Simulation summary

Task: estimate the DFT-HSE06 result for Ba4CoCuO6 (space group C2/m) (remark: doubtful: the cell and its end members may not have kept one structure).
Answer: alloy formation enthalpy from the Immm parent compounds Ba2CuO3 and Ba2CoO3 -59.30 meV/atom